DFT-PBEsol gives a (100)-oriented CuCrF4 surface in Cmmm (10.1 Å film) a work function of 5.60 eV.
DFT-PBE predicts that the (10-10) surface of RhCo in R-3m (3.8 Å film) has a theoretical band gap of 0.00 eV.
DFT-r2SCAN predicts that a neutral Ir-on-V antisite in VIr3 in Pm-3m (32-atom cell) has a mean outward shift of the defect site's first shell of neighbours of 0.017 Å and a largest shift of a host atom of 0.017 Å.
DFT-PBEsol predicts that a (100)-oriented Si3C2Ge surface in Imm2 (4.8 Å film) has a surface energy of 1.84 J/m².
DFT-r2SCAN predicts that a N substitutional on O in ReO3-type WO3 (4.17% N) (remark: doubtful) has a largest spin moment on one atom of 0.560 μB.
HSE03 predicts that a (001)-oriented PdSb2 surface in C2/c (6.0 Å film) (remark: doubtful: the step to a band edge, which was taken from another method's bands, may not hold here) has a theoretical band gap of 0.00 eV. Experimentally, bulk PdSb2 (Pa-3) has a band gap of 0 eV (a metal, no gap).
DFT-r2SCAN gives TiGeSi in Fdd2 an energy of formation of -0.44 eV per atom.
DFT-r2SCAN gives a (101)-oriented Th2Ag surface in I4/mcm (6.8 Å film) a mean distance to the nearest neighbour of 3.094 Å, a distance between the film's outermost nuclei of 5.088 Å and a shortest distance between two atoms of 3.013 Å.
DFT-PBE gives a (110)-cut slab of AuCu (about 10 Å thick, with Ir for the outermost Au) a work function of 5.25 eV.
PW91 gives the (11-20) surface of SnGe4Si in P3m1 (8.2 Å film, hydrogen-capped) (remark: doubtful: it includes the strain energy of another functional's geometry) a surface energy relative to the bulk and H2 molecules of 0.256 J/m².
DFT-PBE predicts that a neutral vacant Zn site in ZnSiO3 in C2/m (30-atom cell) has a net spin moment of the cell of 2 μB and a largest spin moment on one atom of 0.242 μB.
PBE+D3(BJ) gives InSbSeTe2 in R3m a volume of 28.7 Å³ per atom.